Within PBEsol, perovskite-phase BaZrO3 (pseudomorphic (001) layer, equibiaxial strain -2%, crystal symmetry I4/mcm) (remark: not checked against measurements) is found to have a ΔE_strain relative to the unstrained structure of 47.7 meV per formula unit and an avg. in-plane stress (tensile +, compressive −) of -5.8 GPa. rutile TiO2 with 1 Ti replaced by Zr in a supercell of 8 formula units ((110) epi layer, fully strained to IrO2, sp. gr. P1) was studied in r2SCAN+rVV10 (remark: not checked against measurements; for one orientation of the dopants), where its ΔE_strain relative to the unstrained structure equals 113.1 meV per formula unit, its avg. in-plane stress (tensile +, compressive −) equals 3.8 GPa, its in-plane strain imposed via the basal lattice parameter (positive = tensile) equals -3.28 % and its in-plane misfit strain from the c lattice constant (tensile positive) equals 5.63 %. perovskite SrTiO3 with 1 Zr for Ti in 4 formula units ((110) film at 0% biaxial strain, space group P1) was studied in LDA (remark: not checked against measurements; for one orientation of the dopants), where its ΔE_strain relative to the unstrained structure equals 4.5 meV per formula unit and its avg. in-plane stress (tensile +, compressive −) equals -0.9 GPa. Within LDA, rutile TiO2 ((110) film strained 50% of the way to the lattice of IrO2, space group Cmm2) (remark: not checked against measurements) is found to have a ΔE_strain relative to the unstrained structure of 48.5 meV per formula unit, an avg. in-plane stress (tensile +, compressive −) of 5.7 GPa, an in-plane strain imposed via the basal lattice parameter (positive = tensile) of -1.23 % and an in-plane misfit strain from the c lattice constant (tensile positive) of 3.78 %. perovskite-phase SrTiO3 (pseudomorphic (111) layer, equibiaxial strain 0%, crystal symmetry P-1) was studied in LDA (remark: not checked against measurements), where its ΔE_strain relative to the unstrained structure equals 0.5 meV per formula unit and its avg. in-plane stress (tensile +, compressive −) equals 0.1 GPa. Within r2SCAN+rVV10, the rutile modification of TiO2 ((110) film strained 25% of the way to the lattice of WO2, space group Imma) (remark: not checked against measurements) is found to have a ΔE_strain relative to the unstrained structure of 14.2 meV per formula unit, an avg. in-plane stress (tensile +, compressive −) of -0.7 GPa, an in-plane strain imposed via the basal lattice parameter (positive = tensile) of 1.65 % and an in-plane misfit strain from the c lattice constant (tensile positive) of -1.51 %. Sn-substituted anatase TiO2 (1 Sn on Ti sites per 8 formula units) (monoclinic Cm-phase film, (101) orientation, biaxial strain of -2%) was studied in PBEsol (remark: not checked against measurements), where its ΔE_strain relative to the unstrained structure equals 23.4 meV per formula unit and its avg. in-plane stress (tensile +, compressive −) equals -5.2 GPa. Within r2SCAN+rVV10, TiO2 anatase (biaxially strained (001) film, ε = +3%, space group P41212) (remark: not checked against measurements) is found to have a ΔE_strain relative to the unstrained structure of 58.4 meV per formula unit and an avg. in-plane stress (tensile +, compressive −) of 8.4 GPa. rutile TiO2 with 1 Si for Ti in 8 formula units ((001) film at 0% biaxial strain, space group C2/m) was studied in PBEsol (remark: not checked against measurements), where its ΔE_strain relative to the unstrained structure equals 0.0 meV per formula unit and its avg. in-plane stress (tensile +, compressive −) equals 0.0 GPa. rutile TiO2 with 1 Ti replaced by Hf in a supercell of 8 formula units (P-1 phase under (101) epitaxial strain to match RuO2) was studied in LDA (remark: not checked against measurements; for one orientation of the dopants), where its ΔE_strain relative to the unstrained structure equals 36.0 meV per formula unit, its avg. in-plane stress (tensile +, compressive −) equals -8.4 GPa, its in-plane strain imposed via the basal lattice parameter (positive = tensile) equals -3.41 % and its in-plane misfit strain from the c lattice constant (tensile positive) equals 4.12 %. rutile TiO2 with 1 Ti replaced by Si in a supercell of 8 formula units ((101) epi layer, fully strained to SnO2, sp. gr. P1) was studied in PBEsol (remark: not checked against measurements), where its ΔE_strain relative to the unstrained structure equals 129.3 meV per formula unit, its avg. in-plane stress (tensile +, compressive −) equals 9.1 GPa, its in-plane strain imposed via the basal lattice parameter (positive = tensile) equals 4.80 % and its in-plane misfit strain from the c lattice constant (tensile positive) equals 10.23 %. rutile TiO2 with 2 Sc for Ti and 1 O vacancy in 8 formula units (lowest arrangement found, (110) film clamped to the lattice of RuO2, space group Imm2) was studied in PBEsol (remark: not checked against measurements; for one orientation of the dopants), where its ΔE_strain relative to the unstrained structure equals 55.6 meV per formula unit, its avg. in-plane stress (tensile +, compressive −) equals -6.7 GPa, its in-plane strain imposed via the basal lattice parameter (positive = tensile) equals -3.88 % and its in-plane misfit strain from the c lattice constant (tensile positive) equals 1.66 %. Within PBEsol, rutile TiO2 with 1 Ti replaced by Zr in a supercell of 8 formula units (pseudomorphic (110) layer, equibiaxial strain 0%, crystal symmetry C2/m) (remark: not checked against measurements; for one orientation of the dopants) is found to have a ΔE_strain relative to the unstrained structure of 0.0 meV per formula unit and an avg. in-plane stress (tensile +, compressive −) of 0.0 GPa. perovskite SrTiO3 with 1 La for Sr and 1 Al for Ti in 4 formula units (lowest arrangement found, (001) film clamped to the lattice of SrVO3, space group P2) was studied in r2SCAN+rVV10 (remark: not checked against measurements; for one orientation of the dopants), where its ΔE_strain relative to the unstrained structure equals 9.6 meV per formula unit, its avg. in-plane stress (tensile +, compressive −) equals -3.1 GPa and its applied biaxial strain (positive for tension) equals -1.21 %. the Ruddlesden-Popper form of Sr5Ti4O13 ((001) film at -1% biaxial strain, space group Ccce) was studied in PBEsol (remark: not checked against measurements), where its ΔE_strain relative to the unstrained structure equals 52.5 meV per formula unit and its avg. in-plane stress (tensile +, compressive −) equals -3.1 GPa. rutile-type TiO2 with 1 substitutional Mg on the Ti sublattice and 1 vacancy on the O sublattice per 8-formula-unit cell (most energetically favorable configuration examined, (110) film epitaxially constrained to the SnO2 lattice, symmetry P1) was studied in r2SCAN+rVV10 (remark: not checked against measurements; for one orientation of the dopants), where its ΔE_strain relative to the unstrained structure equals 182.6 meV per formula unit, its avg. in-plane stress (tensile +, compressive −) equals 12.4 GPa, its in-plane strain imposed via the basal lattice parameter (positive = tensile) equals 3.23 % and its in-plane misfit strain from the c lattice constant (tensile positive) equals 7.34 %. perovskite-phase LaScO3 (pseudomorphic (111) layer, equibiaxial strain -2%, crystal symmetry P21/c) was studied in PBEsol (remark: not checked against measurements), where its ΔE_strain relative to the unstrained structure equals 39.7 meV per formula unit and its avg. in-plane stress (tensile +, compressive −) equals -5.6 GPa. perovskite-phase SrHfO3 ((110) thin film at a biaxial misfit strain of -2%, Pnma symmetry) was studied in PBEsol (remark: not checked against measurements), where its ΔE_strain relative to the unstrained structure equals 44.5 meV per formula unit and its avg. in-plane stress (tensile +, compressive −) equals -6.0 GPa. rutile-type TiO2 with 2 substitutional Ga on the Ti sublattice and 1 vacancy on the O sublattice per 8-formula-unit cell (film orientation: (001), biaxial strain: -2%, space group: Cm, configuration: lowest in energy found) was studied in r2SCAN+rVV10 (remark: not checked against measurements), where its ΔE_strain relative to the unstrained structure equals 25.6 meV per formula unit and its avg. in-plane stress (tensile +, compressive −) equals -6.8 GPa. perovskite SrTiO3 with 1 Zr for Ti in 4 formula units ((111) film clamped to the lattice of SrRuO3, space group P1) was studied in PBEsol (remark: not checked against measurements; for one orientation of the dopants), where its ΔE_strain relative to the unstrained structure equals 16.6 meV per formula unit, its avg. in-plane stress (tensile +, compressive −) equals -3.6 GPa and its applied biaxial strain (positive for tension) equals -1.20 %. rutile-type TiO2 with 2 substitutional Y on the Ti sublattice and 1 vacancy on the O sublattice per 8-formula-unit cell (most energetically favorable configuration examined, (101) film epitaxially constrained to the SnO2 lattice, symmetry P1) was studied in LDA (remark: not checked against measurements), where its ΔE_strain relative to the unstrained structure equals 5.9 meV per formula unit, its avg. in-plane stress (tensile +, compressive −) equals 2.5 GPa, its in-plane strain imposed via the basal lattice parameter (positive = tensile) equals 0.61 % and its in-plane misfit strain from the c lattice constant (tensile positive) equals 2.96 %. Within LDA, perovskite-phase SrZrO3 ((001) thin film at a biaxial misfit strain of +1%, Pnma symmetry) (remark: not checked against measurements) is found to have a ΔE_strain relative to the unstrained structure of 12.8 meV per formula unit and an avg. in-plane stress (tensile +, compressive −) of 3.0 GPa. Within LDA, SrTiO3 (perovskite, 4 f.u. cell, 3 Ba in place of Sr) (lowest arrangement found, (001) film clamped to the lattice of SrMoO3, space group Pm) (remark: not checked against measurements; for one orientation of the dopants) is found to have a ΔE_strain relative to the unstrained structure of 0.0 meV per formula unit, an avg. in-plane stress (tensile +, compressive −) of -0.3 GPa and an applied biaxial strain (positive for tension) of -0.14 %. TiO2:Al,Ta (rutile, 1 Al_Ti + 1 Ta_Ti in 8 f.u.) (film orientation: (001), biaxial strain: -2%, space group: Cm, configuration: lowest in energy found) was studied in r2SCAN+rVV10 (remark: not checked against measurements), where its ΔE_strain relative to the unstrained structure equals 30.9 meV per formula unit and its avg. in-plane stress (tensile +, compressive −) equals -8.3 GPa.